PBEsol+DMFT predicts that W5Ru3 (Cmmm) has a highest long-lived on-site d-electron moment in the paramagnetic (PM) phase of 0.121 Bohr magnetons, a largest unscreened (instantaneous) d-shell local moment of 1.536 Bohr magnetons and a quasiparticle mass enhancement 1/Z of 1.081.
PBEsol+DMFT gives SrCaRhGa (R3m, no. 160) a highest long-lived on-site d-electron moment in the paramagnetic (PM) phase of 0.038 Bohr magnetons, a largest unscreened (instantaneous) d-shell local moment of 1.048 Bohr magnetons and a quasiparticle mass enhancement 1/Z of 1.025.
PBEsol+DMFT predicts that TiCu2Ga (P4/mmm, no. 123) has a highest long-lived on-site d-electron moment in the paramagnetic (PM) phase of 0.401 Bohr magnetons, a largest unscreened (instantaneous) d-shell local moment of 1.698 Bohr magnetons and a quasiparticle mass enhancement 1/Z of 1.252.
PBEsol+DMFT predicts that MoVSe4 (P-6m2, no. 187) (in the unit cell of MoVS4) has a highest long-lived on-site d-electron moment in the paramagnetic (PM) phase of 0.461 Bohr magnetons, a largest unscreened (instantaneous) d-shell local moment of 1.841 Bohr magnetons and a quasiparticle mass enhancement 1/Z of 1.442.
PBEsol+DMFT predicts that Co2GaGe (Fm-3m, no. 225) ((001) plane strained biaxially by +4.5%, remaining dimensions unchanged) has a highest long-lived on-site d-electron moment in the paramagnetic (PM) phase of 0.405 Bohr magnetons, a largest unscreened (instantaneous) d-shell local moment of 1.421 Bohr magnetons and a quasiparticle mass enhancement 1/Z of 1.786.
PBEsol+DMFT predicts that Ti2Ge (P4/nmm, no. 129) has a highest long-lived on-site d-electron moment in the paramagnetic (PM) phase of 0.261 Bohr magnetons, a largest unscreened (instantaneous) d-shell local moment of 1.663 Bohr magnetons and a quasiparticle mass enhancement 1/Z of 1.279.
PBEsol+DMFT gives ReNi8 (I4/mmm, no. 139) a highest long-lived on-site d-electron moment in the paramagnetic (PM) phase of 0.146 Bohr magnetons, a largest unscreened (instantaneous) d-shell local moment of 1.043 Bohr magnetons and a quasiparticle mass enhancement 1/Z of 1.621.
PBEsol+DMFT gives W3Mo (Pm-3n, no. 223) a highest long-lived on-site d-electron moment in the paramagnetic (PM) phase of 0.047 Bohr magnetons, a largest unscreened (instantaneous) d-shell local moment of 1.742 Bohr magnetons and a quasiparticle mass enhancement 1/Z of 1.028.